DFT results

When the (0001) surface of Mg3Au (space group P63/mmc) (17.0 Å film) is calculated with PBE+D3(BJ), the work function φ is 3.3 eV. In experiments on TiSi2 (Fddd), the work function is 3.95 eV. When the (001) surface of C49 TiSi2 (space group Cmcm) (8.9 Å film) is calculated with DFT-PBE, the work function φ is 4.6 eV. When a (001)-oriented surface of lacunar spinel V4GaS8 (space group F-43m) (4.8 Å thick film) is calculated with DFT (LDA) (remark: doubtful), the work function φ is 5.3 eV. When a (100)-oriented surface of tetragonal AuTlSe2 (space group I-4m2) (5.5 Å thick film) is calculated with DFT (LDA) (remark: doubtful: the cells may differ in a second way, such as a distortion that only some of them made, so their differences needn't come from the stated change), the work function φ is 5.1 eV. We ran DFT-PBEsol on the (001) surface of CoWP (space group Pnma) (10.0 Å film) and found that its work function φ is 4.4 eV. When a (100) film of TiNbO4 (about 10 Å thick ({110} on the underlying tetragonal axes)) is calculated with RPBE, the work function φ is 4.8 eV. When a (001)-oriented surface of FeSi-type ruthenium monosilicide (space group P2_13) (9.4 Å thick film) is calculated with DFT-HSE06, the work function φ is 4.8 eV. When a (010)-oriented film of FeNiB2 (roughly 7 angstroms thick, using the ordered phase's crystallographic axes) is calculated with PBE+rVV10L, the work function φ is 4.8 eV. We ran DFT-r2SCAN on the (100) surface of RuNiGe2 (space group P21) (9.5 Å film) and found that its work function φ is 4.4 eV. We ran DFT-r2SCAN on a (110)-oriented surface of B2 WMo (4.4 Å thick film) and found that its work function φ is 4.6 eV. Measurements on CoSi2 (Fm-3m) find a work function of 4.62 eV (polycrystal). When a (111)-oriented surface of fluorite-type cobalt disilicide (space group Fm-3m) (12.3 Å thick film) is calculated with PW91, the work function φ is 5.1 eV. We ran DFT-PBEsol on a 2D sheet of Mn2P2SeS5 (remark: not the ground state; doubtful) and found that its work function φ is 5.1 eV. We ran DFT-PBEsol on the (100) surface of WMoB2 (space group I-4m2) (6.2 Å film) and found that its work function φ is 4.6 eV. When the (110) surface of MoSi2-type Ti2Zn (space group I4/mmm) (6.4 Å film) is calculated with DFT-PBE, the work function φ is 4.2 eV. When a (11-20)-oriented surface of Zr2AlC MAX phase (space group P6_3/mmc) (4.9 Å thick film) is calculated with DFT-PBEsol, the work function φ is 3.5 eV. When a (001) film of W (about 14 Å thick, with Ta for the outermost W) is calculated with DFT-r2SCAN, the work function φ is 4.1 eV. When a (11-20)-oriented surface of hexagonal AgIn (space group P-6m2) (7.9 Å thick film) is calculated with DFT (LDA), the work function φ is 4.2 eV. When a (111)-oriented surface of NaTl-type LiZn (10.7 Å thick film) is calculated with DFT-r2SCAN, the work function φ is 2.8 eV. We ran DFT (LDA) on a (010)-oriented surface of orthorhombic Ni2GeSi (space group Pmc2_1) (16.8 Å thick film) and found that its work function φ is 4.7 eV. We ran DFT-PBE on niobium on the molybdenum site (NbMo) in a sheet of MoSe2 (molybdenum(IV) selenide) (8.33% Nb doping) (remark: doubtful: the k-mesh, or the interpolation on it, may be too coarse) and found that its work function φ is 5.4 eV. We ran DFT-PBEsol on a (010)-oriented surface of orthorhombic Th2SiGe (space group Pmc2_1) (5.9 Å thick film) and found that its work function φ is 3.3 eV. In experiments on NbSi2 (P6222), the work function is 4.19 eV (298 K). When the (0001) surface of C40 NbSi2 (space group P6422) (4.4 Å film) is calculated with DFT-PBE, the work function φ is 4.3 eV. We ran PBE+D3 on a (11-20)-oriented surface of pilsenite (Bi4Te3) (4.4 Å thick film) and found that its work function φ is 3.8 eV. When the (101) surface of CoNiSi4 (space group P4/mmm) (9.2 Å film) is calculated with DFT-PBEsol, the work function φ is 5.1 eV. When the (110) surface of Ti4AgCu (space group P4/mmm) (4.1 Å film) is calculated with DFT-r2SCAN, the work function φ is 3.9 eV. We ran DFT (LDA) on a 2D sheet of orthorhombic MoSeTe (space group Pnma) (3-layer slab) and found that its work function φ is 4.8 eV. When a (100)-oriented surface of monoclinic Mg3Zn2O5 (space group C2/m) (17.5 Å thick film) is calculated with PBE+D3, the work function φ is 5.3 eV. When a (001)-oriented film of Pd (palladium) (t ≈ 14 Å, outermost Pd atoms replaced with Rh) is calculated with DFT-PBE, the work function φ is 5.2 eV. We ran MS2 on a (111)-oriented surface of auricupride (AuCu3) (4.3 Å thick film) and found that its work function φ is 5.1 eV. We ran DFT-PBEsol on the (010) surface of CrSb2 (space group Pnnm) (3.4 Å film) (remark: not the ground state) and found that its work function φ is 4.6 eV. We ran DFT-PBEsol on a (110)-oriented surface of tetragonal HfZrC2 (space group P4/mmm) (4.6 Å thick film) and found that its work function φ is 3.1 eV. When a 2D sheet of monoclinic Hf2ZrNb2S10 (space group Cm) (2-layer slab) is calculated with PBE+D3(BJ), the work function φ is 5.7 eV.